DFT results

HSE06 ΔSCF run on Al2O3 on GaN(0001), O atom (bonded to 3 Al at 1.77 to 1.99 Å; 2.5 Å from the defect's centre; 4.2 Å into the amorphous Al2O3 from the interface at the N face (000-1) of GaN) at interstitial H (charge -1; 4.2 Å into the amorphous Al2O3 from the interface at the Ga face (0001) of GaN) in a stack (remark: atoms' shifts narrowly missed their lab check; one small model of the interface; the glass has partly ordered) finished: XPS binding-energy shift of O 1s from the same atom's defect-free value = -1.05 eV
PBEsol ΔSCF on r²SCAN geometries run on monoclinic HfO2, titanium interstitial (Ti_i), charge 0, atom: O with 1 Ti at 2.06 Å and 3 Hf at 2.09 to 2.16 Å, 2.1 Å from the defect (remark: such values missed their lab check; the ground state's spin is unsure) finished: O 1s binding energy shift with respect to the corresponding site in the pristine bulk = 0.44 eV, O 1s BE shift referenced to the mean over O sites in the pristine host = 0.20 eV
HSE06 ΔSCF on r²SCAN+rVV10 geometries run on clean In0.5Ga0.5As(110) slab, O atom (in OH; bonded to H, and to Ga of the surface; accepting an H bond from O) of reacted H2O2 (split into OH (on As) and OH (on Ga)), coverage 0.69 per nm² (remark: not checked against measurements; the alloy is an ordered stand-in; other products may be lower) finished: shift in oxygen 1s binding energy from that of oxygen bonded to hydrogen and oxygen in H2O2 vapor = -5.34 eV
r²SCAN ΔSCF run on a-In–Ga–Zn–O with cation ratio In:Ga:Zn = 1:4:1, O atom (of a hydroxyl; neighbours Ga at 2.02 Å (which has 5 O), Zn at 2.04 Å (3 O), In at 2.29 Å (6 O); H at 0.974 Å; 0.97 Å from the defect) at interstitial H (charge -1; as a hydroxyl; nearest metals Zn at 2.3 Å, Ga at 2.3 Å, In at 2.5 Å, Ga at 2.8 Å and Ga at 3.0 Å) (remark: a learned potential made the glass; metals trap two of the electrons, and in HSE06 such forms are almost never as stable as charge +1; without the cell's charged background, about 0.2 eV higher per unit of positive charge) finished: O 1s core-level shift (CLS) from the mean O binding energy in the pristine film = 1.33 eV
HSE06 ΔSCF run on bilayer of a-Al2O3 on top of a-InGaZnO4, O atom (bonded to 1 Zn at 1.94 Å, 1 Ga at 1.99 Å and 1 In at 2.10 Å; 2.8 Å from the defect's centre; 6.6 Å into the amorphous InGaZnO4 from the other interface) at an O vacancy with added 2 H (charge +4; 6.3 Å into the amorphous InGaZnO4 from the interface) in a stack (remark: atoms' shifts narrowly missed their lab check; one small model of the interface; includes a wider rearrangement of the stack; an unsure alignment; the passivant doesn't stay bonded at the defect) finished: core-level shift (CLS) of O 1s from its mean binding energy inside the pristine (defect-free) amorphous InGaZnO4 = 0.82 eV
PBEsol ΔSCF on r²SCAN+rVV10 geometries run on (0001)-oriented hexagonal La2O3 with a hydroxylated surface carrying 10.0 OH sites per nm², surface O atom (bonded to 2 La, and to Si of the adsorbate; 0.1 Å above the adsorbate-free surface's top heavy atom) beside reacted SiCl4 (split into Cl3Si (on O) and Cl (on La)), coverage 0.83 per nm² (remark: its lab check passed, but had no case like this; one of several forms of this termination; the surface is metastable, as it has a lower form; the substrate's O line converged slowly; other products may be lower; a little less sure, as it converged slowly) finished: ΔEB(O 1s) relative to the substrate line = 2.01 eV
HSE06 ΔSCF run on β-phase Ga2O3(-201) with an amorphous Al2O3 overlayer, O atom (bonded to 1 H at 0.97 Å and 3 Al at 1.97 to 2.02 Å; bonded to the added H; 0.9 Å into the amorphous Al2O3 from the interface) at interstitial H (charge +1; 0.5 Å into the amorphous Al2O3 from the interface) in a stack (remark: atoms' shifts narrowly missed their lab check; one small model of the interface; the glass has partly ordered) finished: XPS binding-energy shift of O 1s from the same atom's defect-free value = 2.94 eV
LAK ΔSCF on r²SCAN geometries run on a-InGaO (In:Ga = 2:1), O atom (of a hydroxyl; neighbours In at 2.09 Å (which has 7 O), In at 2.19 Å (6 O), In at 2.36 Å (6 O); H at 1.006 Å; 1.01 Å from the defect) at interstitial H (charge +1; as a hydroxyl; nearest metals In at 2.3 Å, In at 2.5 Å, In at 2.8 Å, In at 2.8 Å and In at 2.8 Å) (remark: a learned potential made the glass; without the cell's charged background, about 0.2 eV higher per unit of positive charge) finished: O 1s core-level shift (CLS) from the mean O binding energy in the pristine film = 0.93 eV
HSE06 ΔSCF run on SiO2/Si(110) stack, O atom (bonded to 2 Si at 1.62 to 1.68 Å with an angle of 140°; 2.7 Å from the defect's centre; 0.3 Å into the Si from the interface) at a Si vacancy (charge -2; 2.9 Å into the Si from the interface) in a stack (remark: atoms' shifts narrowly missed their lab check; one small model of the interface) finished: XPS binding-energy shift of O 1s from the same atom's defect-free value = -0.70 eV
r²SCAN ΔSCF run on a-InZnO (In:Zn = 1:1), O atom (neighbours Zn at 1.94 Å (which has 4 O), Zn at 1.98 Å (5 O), In at 2.11 Å (5 O), In at 2.21 Å (6 O)), defect-free, quenched sample 6 (remark: not checked against measurements; a learned potential made the glass) finished: O 1s core-level shift (CLS) from the mean O binding energy in the pristine film = 0.24 eV
PBEsol ΔSCF on r²SCAN+rVV10 geometries run on adsorbate-free Co(0001), O atom (bonded to 2 O) of intact adsorbed O3, coverage 1.19 per nm² (remark: not checked against measurements; at best metastable, as a reacted form is lower) finished: core-level O 1s binding-energy shift (relative to O bonded to 2 O in gaseous O3, after adding the adsorbate-free surface's work function) = -9.34 eV
r²SCAN ΔSCF run on rhombohedral LaAlO3 in R-3c, vanadium (V, which isn't a vacancy) on Al's site, charge +2, atom: O with 1 V at 1.87 Å, 1 Al at 1.98 Å and 4 La at 2.56 to 2.94 Å, 1.9 Å from the defect (remark: such values missed their lab check) finished: O 1s core-level shift (CLS) referenced to the ideal bulk crystal = 0.62 eV, initial-state term of ΔEB(O 1s) (defective minus perfect crystal) = 1.27 eV, core-hole screening component of the oxygen 1s XPS chemical shift vs. the defect-free crystal = -0.65 eV
HSE06 ΔSCF on r²SCAN geometries run on a-GaZnO (Ga:Zn = 1:2), O atom (neighbours Ga at 1.84 Å (which has 4 O), Zn at 1.92 Å (4 O), Zn at 1.92 Å (4 O)), defect-free, quenched sample 6 (remark: not checked against measurements; a learned potential made the glass) finished: O 1s core-level shift (CLS) from the mean O binding energy in the pristine film = -0.39 eV
PBEsol ΔSCF on HSE06 geometries run on bilayer of a-Al2O3 on top of a-In3GaZn2O8, O atom (bonded to 1 C at 1.30 Å and 1 In at 2.22 Å with an angle of 110°; bonded to the added C; 1.4 Å into the amorphous In3GaZn2O8 from the interface) at C on O's site with added H (charge +7; 0.6 Å into the amorphous In3GaZn2O8 from the interface) in a stack (remark: atoms' shifts narrowly missed their lab check; one small model of the interface; includes a wider rearrangement of the stack; an unsure alignment; atoms move off their sites) finished: core-level shift (CLS) of O 1s from its mean binding energy inside the pristine (defect-free) amorphous In3GaZn2O8 = 2.32 eV, oxygen 1s chemical shift excluding final-state screening, referred to the average photoemission line inside the amorphous In3GaZn2O8 film without the defect = 1.21 eV, total minus initial-state O 1s BE shift, both measured from the mean line inside the amorphous In3GaZn2O8 with the defect absent = 1.11 eV
r²SCAN ΔSCF on r²SCAN+rVV10 geometries run on bare Si(100), with buckled dimers (p(2×2)), O atom (bonded to Mo, and to Si of the surface; O-Mo 1.83 Å, O-surface Si 1.74 Å) of intact adsorbed MoO2Cl2, coverage 0.85 per nm² (remark: not checked against measurements; at best metastable, as a reacted form is lower; less sure, as electrons probably drifted into a level that the hole pulls down) finished: ΔBE(O 1s) vs. O bonded to Mo in MoO2Cl2(g) = -2.13 eV, final-state contribution to the O 1s core-level shift relative to O bonded to Mo in gas-phase MoO2Cl2 = -2.36 eV
HSE06 ΔSCF run on HfO2/Si(001) stack, O atom (bonded to 2 Hf at 1.90 to 2.03 Å with an angle of 127°; 4.1 Å from the defect's centre; 2.4 Å into the amorphous HfO2 from the interface) at an O vacancy (charge +1; spin moment 1 μB; 3.2 Å into the amorphous HfO2 from the interface) in a stack (remark: atoms' shifts narrowly missed their lab check; one small model of the interface; the mean of any spin-split line; not converged with the cell's size) finished: core-level shift (CLS) of O 1s from its mean binding energy inside the pristine (defect-free) amorphous HfO2 = 0.15 eV
r²SCAN ΔSCF on HSE06 geometries run on orthorhombic Hf0.5Zr0.5O2(100) on amorphous Al2O3, O atom (bonded to 1 Al at 1.76 Å, 1 Hf at 2.09 Å and 1 Zr at 2.12 Å; 5.1 Å from the defect's centre; 0.1 Å into the orthorhombic Hf0.5Zr0.5O2 from the interface) at interstitial O (charge 0; 4.1 Å into the amorphous Al2O3 from the interface) in a stack (remark: atoms' shifts narrowly missed their lab check; one small model of the interface; the alloy is an ordered stand-in; a lower structure may be missing) finished: XPS binding-energy shift of O 1s from the same atom's defect-free value = 0.02 eV
LAK ΔSCF on r²SCAN geometries run on amorphous In2O3, O atom (of those within 4 Å) whose 1s level changes most at an O vacancy holding one H (charge -1; with two electrons trapped on metals) (remark: not checked against measurements; a learned potential made the glass; without the cell's charged background, about 0.2 eV higher per unit of positive charge; most sites may ionize in a larger cell; some sites aren't minima in HSE06; some sites include a lasting rearrangement of the glass; most sites are probably less stable than at charge +1) finished: site-averaged O 1s CLS (9 sites, site BE minus mean O BE in the defect-free film) = -0.40 eV, Eb(O 1s, lowest of 9 sites) − Eb(O 1s, defect-free film mean) = -1.23 eV, O 1s chemical shift with respect to the average O 1s binding energy in the defect-free film, highest of 9 sites = 0.44 eV, mean shift in O 1s core-electron binding energy (ΔCEBE) across the 5 sites whose first coordination shell is 3 In, measured from the O average in the defect-free film = -0.59 eV, mean shift in O 1s core-electron binding energy (ΔCEBE) across the 4 sites whose first coordination shell is 4 In, measured from the O average in the defect-free film = -0.16 eV
LAK ΔSCF on r²SCAN geometries run on a-In–Ga–Zn–O with cation ratio In:Ga:Zn = 1:3:2, O atom (of a hydroxyl; neighbours Zn at 2.06 Å (which has 4 O), Ga at 2.07 Å (6 O), In at 2.50 Å (4 O); H at 0.971 Å; 0.97 Å from the defect) at interstitial H (charge -1; as a hydroxyl; nearest metals Ga at 2.4 Å, Zn at 2.5 Å, In at 2.6 Å, Zn at 2.8 Å and Zn at 2.8 Å) (remark: a learned potential made the glass; metals trap two of the electrons, and in HSE06 such forms are almost never as stable as charge +1; without the cell's charged background, about 0.2 eV higher per unit of positive charge) finished: O 1s core-level shift (CLS) from the mean O binding energy in the pristine film = 1.50 eV
PBEsol ΔSCF on r²SCAN+rVV10 geometries run on Mo(110), with half a layer of O in threefold hollows (2×1), O atom (bonded to C and Si; one of 2 alike) of intact adsorbed Si(OEt)4, coverage 0.89 per nm² (remark: not checked against measurements; at best metastable, as a reacted form is lower; the hole is probably overscreened in this small cell) finished: core-level O 1s binding-energy shift (relative to O bonded to C and Si in gaseous Si(OEt)4, after adding the adsorbate-free surface's work function) = 0.23 eV
HSE06 ΔSCF on r²SCAN geometries run on ordered Hf0.5Zr0.5O2 in Pc, #7, nitrogen on the oxygen site complexed with strontium on the hafnium site (NO–SrHf), polar orthorhombic phase, Hf and Zr in alternate (001) planes, charge +1, on the O site with 2 Hf at 2.04 to 2.13 Å and 1 Zr at 2.17 Å, atom: O with 1 N at 1.46 Å, 1 Hf at 2.10 Å, 1 Zr at 2.31 Å and 1 Sr at 2.49 Å, 1.5 Å from the defect (remark: such values missed their lab check) finished: O 1s binding energy shift with respect to the corresponding site in the pristine bulk = 2.47 eV, O 1s BE shift referenced to the mean over O sites in the pristine host = 2.23 eV
PBEsol ΔSCF on r²SCAN+rVV10 geometries run on bare wurtzite ZnO(10-10), O atom (in C4H10AlO; bonded to C and Al, and to Zn of the surface) of the adsorbed product of the step AlMe2(OiPr) → AlMe(OiPr)* + Me*, coverage 0.75 per nm² (remark: not checked against measurements; the product may have lower forms) finished: shift in oxygen 1s binding energy from that of oxygen bonded to carbon and aluminum in dimethylaluminium isopropoxide vapour = 0.03 eV
r²SCAN ΔSCF run on a-InZnO (In:Zn = 1:3), O atom (neighbours Zn at 1.93 Å (which has 4 O), Zn at 1.97 Å (4 O), Zn at 1.98 Å (4 O), Zn at 2.40 Å (4 O); 2.7 Å from the defect) at an O vacancy holding one H (charge +1; as H on metal; the missing O was bonded to 4 Zn; nearest metals Zn at 1.9 Å, Zn at 2.0 Å, Zn at 2.0 Å, Zn at 3.0 Å and Zn at 3.5 Å) (remark: not checked against measurements; a learned potential made the glass; without the cell's charged background, about 0.2 eV higher per unit of positive charge) finished: O 1s core-level shift (CLS) from the mean O binding energy in the pristine film = 0.15 eV
HSE06 ΔSCF run on bilayer of a-Hf0.5Zr0.5O2 on top of a-SiO2, O atom (bonded to 1 Zr at 2.05 Å and 2 Hf at 2.11 to 2.13 Å; 5.1 Å from the defect's centre; 2.8 Å into the amorphous Hf0.5Zr0.5O2 from the interface) at an O vacancy (charge 0; 5.6 Å into the amorphous Hf0.5Zr0.5O2 from the interface) in a stack (remark: atoms' shifts narrowly missed their lab check; one small model of the interface; includes a wider rearrangement of the stack) finished: core-level shift (CLS) of O 1s from its mean binding energy inside the pristine (defect-free) amorphous Hf0.5Zr0.5O2 = -0.03 eV